When Hf/Si site exchange in tetragonal dihafnium silicide (Hf2Si) in I4/mcm (charge: 0) is calculated with DFT (r2SCAN), the energy to exchange two nearby atoms is 4.97 eV. When the (H_{i}–Va_{N}) defect complex in wurtzite aluminium nitride is calculated with hybrid DFT (HSE06) (remark: the atom fills the vacancy), the net spin moment (charge +2) is 0 μB.